crystal, symmetry, case, method, remark, DD/DH at 100 °C, DD/DH at 400 °C, DD/DH at 800 °C
vanadium carbide, Fm3̄m, "interstitial H (Hᵢ) diffusion, no tunneling", r²SCAN + harmonic transition-state theory, "not checked against measurements; run without spin, though r2SCAN would give the crystal moments; most of the impurity would be trapped at vacancies, so a measured diffusivity would be lower", 0.36, 0.57, 0.66
cobalt, Fm3̄m, "interstitial H (Hᵢ) diffusion, ferromagnetic, no tunneling", RPBE + harmonic transition-state theory, this method missed its lab check on activation energies, 1.16, 0.87, 0.78
TiAlN2, I41/amd, "H migration by the interstitial mechanism, no tunneling, direction unspecified", r²SCAN + harmonic transition-state theory, "not checked against measurements; most of the impurity would be trapped at vacancies, so a measured diffusivity would be lower", 0.46, 0.60, 0.66
platinum dialuminide, Fm3̄m, "interstitial H (Hᵢ) diffusion, no tunneling", r²SCAN + harmonic transition-state theory, "not checked against measurements; the saddle has a very soft mode, so its vibrations are rough", 0.66, 0.69, 0.70
V2AlC, P63/mmc, "H migration by the interstitial mechanism, no tunneling, direction unspecified", r²SCAN + harmonic transition-state theory, not checked against measurements, 1.29, 0.91, 0.79
niobium, Im3̄m, "interstitial H (Hᵢ) diffusion, no tunneling", r²SCAN + harmonic transition-state theory, "this method missed its lab check on activation energies; rough, as the barrier is comparable to kT", 0.65, 0.70, 0.71
Ta₂AlC, P6₃/mmc, "interstitial H (Hᵢ) diffusion, no tunneling, direction unspecified", r²SCAN + harmonic transition-state theory, not checked against measurements, 0.95, 0.81, 0.75
diniobium nitride, P3̄1m, "interstitial H (Hᵢ) diffusion, no tunneling, direction unspecified", r²SCAN + harmonic transition-state theory, not checked against measurements; reaching this path from the most stable site may cost more, 1.42, 0.95, 0.81